silicon disulfide (010) covered by arsenic telluride (001) by r2SCAN+rVV10 => work of separation 0.20 J/m2, shortest nearest-neighbor distance across the interface 3.37 Å, interface dipole barrier 0.12 eV
titanium nitride (001)/Si-ended pentatungsten trisilicide (110) (W5Si3 type) by r2SCAN+rVV10 => work of separation 1.42 J/m2, W$_{adh}$ (upper limit 2 × metal surface energy) 1.42 J/m2, wetting angle θ 102 deg, interlayer distance at the interface 2.10 Å
molybdenum trioxide (100) covered by Yb$_{3}$Si$_{5}$(10$\bar{1}$0) by r2SCAN+rVV10 (remark: this method failed a lab check: work of separation) => work of separation 3.19 J/m2
Fm-3m Pb(111) on R-3m RbLuO2(0001) by r2SCAN+rVV10 (remark: this method failed a lab check: work of separation) => work of separation 0.32 J/m2
silver selenate (011) covered by strontium pyrotantalate (010) by r2SCAN+rVV10 => work of separation 0.81 J/m2, shortest nearest-neighbor distance across the interface 2.26 Å, interface dipole barrier -0.61 eV
FeCo(110) covered by ZrRh$_{3}$(110) by r2SCAN+rVV10 => work of separation 4.69 J/m2, shortest nearest-neighbor distance across the interface 2.44 Å, work function of ZrRh$_{3}$ minus that of FeCo -0.53 eV
calcium fluoride (111) covered by PbTi$_{3}$O$_{7}$(001) by r2SCAN+rVV10 => work of separation 1.13 J/m2, shortest nearest-neighbor distance across the interface 2.02 Å, interface dipole barrier 0.89 eV
Fd-3m LaPt2(110) on R-3c LaAlO3(10-14) by r2SCAN+rVV10 (remark: this method failed a lab check: work of separation) => work of separation 1.81 J/m2
P-4m2 InGaSb2(112) [zincblende (110)] on I-42d CdSnAs2(110), fit 2 by r2SCAN+rVV10 => work of separation 1.26 J/m2, distance between the closest film and substrate atoms 2.44 Å, interface dipole potential step -0.15 eV
Aea2 Si2CN4(100) on F-43m InAs(110) by r2SCAN+rVV10 => work of separation 0.78 J/m2, shortest nearest-neighbor distance across the interface 1.89 Å, interface dipole barrier 0.97 eV
sodium fluoride (100) covered by CaO$_{2}$H$_{2}$(0001) by r2SCAN+rVV10 => work of separation 0.41 J/m2, shortest nearest-neighbor distance across the interface 1.70 Å, interface dipole barrier -0.64 eV
P63/mmc Zr(0001) on F-43m GaP(110) by r2SCAN+rVV10 (remark: this method failed a lab check: work of separation) => work of separation 2.78 J/m2